HSE06 gives SrAg4Hg (space group P-6m2) a calculated E_gap of 0.0 eV.

PBEsol gives NbVMoO₈ (space group Cm) a calculated E_gap of 1.0 eV.

rev-vdW-DF2 predicts that GaAsS₄ (space group I4̄) (pressure: 3 GPa) has a calculated E_gap of 1.0 eV.

r2SCAN0 predicts that MgSn2S2Se (space group Immm) (on the lattice of MgPb2S2Se) has a calculated E_gap of 1.3 eV.

PBEsol+D3(BJ) predicts that Ga₄PAs₂Sb (space group P4̄2m) (in the Al₄PAs₂Sb lattice) (remark: doubtful: the gap is so narrow that the bands may be crossed or inverted) has a calculated E_gap of 0.1 eV.

HSE06 predicts that BaSrPtZn (space group R3m) has a calculated E_gap of 0.0 eV.

HSE06 predicts that Sc₂N (space group P3̄m1) has a calculated E_gap of 0.0 eV.

TPSSh gives RbLiMgS₂ (space group I4̄m2) (in the KLiMgS₂ lattice) a calculated E_gap of 4.2 eV.

r2SCAN+SOC predicts that CuAgAl₂Se₂Te₂ (space group P1) has a calculated E_gap of 1.4 eV.

HSE06 gives ZrNbSb (space group I4/mmm) (biaxial ε∥ = -1%, (100) plane) a calculated E_gap of 0.0 eV.

HSE06 gives ordered Hg₀.₂₅Zn₀.₇₅S (space group Cm) (pressure: 2 GPa) a calculated E_gap of 2.3 eV.

SCAN gives NbCo2Cu (space group Fm-3m) (-1.5% biaxial strain in the (001) plane) a calculated E_gap of 0.0 eV.